First-principles data

Within DFT-HSE06, ScAuSe2 in No. 156 is found to have a calculated band gap of 1.70 eV.
ordered Sn0.8Ge0.2S0.8Se1.2 in No. 156 (+1.2% uniaxial deformation along [0001]) was studied in r2SCAN+D3(BJ), where its volume equals 24.5 Å³ per atom.
Within r2SCAN+rVV10, PbS in No. 63 (under 8 GPa pressure) is found to have an onset of strong absorption (10 per μm) of 1.888 eV, a reflectance at 589 nm of 46.88 %, a refractive index at 589 nm of 5.162, an extinction coefficient at 589 nm of 0.950, a refractive index at 193 nm of 1.340 and an extinction coefficient at 193 nm of 2.224. When PbS (Fm-3m) at ambient pressure is measured, the refractive index is 4.19 (at 6000 nm).
Within MS-B86bl, half-Heusler PbAuDy is found to have a magnetic moment of 1.60 μB per atom.
PtFeBaP2 in No. 22 (uniaxial [110] strain of -4.5%, laterally clamped) was studied in HSE12, where its magnetic moment equals 0.00 μB per atom.
Sn3Pd12Sb in No. 42 was studied in PET-MAD-S 1.6 (machine-learned potential), where its formation energy equals -0.47 eV per atom.
ordered CdSn0.5Si0.5As2 in No. 39 was studied in SCAN (remark: doubtful: it includes the strain energy of another functional's geometry), where its formation energy equals -0.13 eV per atom.
MnNaCsH6 in No. 216 was studied in DFT-HSE06, where its largest spin moment on one atom equals 3.245 μB.
ordered In0.75Al0.25Sb0.5As0.5 in No. 156 was studied in DFT-HSE06, where its calculated band gap equals 0.18 eV.
MgSn2O3 in No. 31 ((001)-plane biaxial strain: +2%, cell clamped out of plane) was studied in DFT-PBEsol (remark: doubtful), where its electron effective mass equals 0.42 electron masses.
Cu2HgSnS4 in I-42m (-4.5% uniaxial strain along [100], other dimensions held) was studied in PET-OMAD-S (machine-learned potential), where its energy relative to the unstrained cell equals 12.06 meV/atom and its uniaxial stress, positive in tension equals -4.219 GPa.
Within DFT-HSE06, In4B2N3As3 in No. 156 is found to have a calculated band gap of 0.00 eV.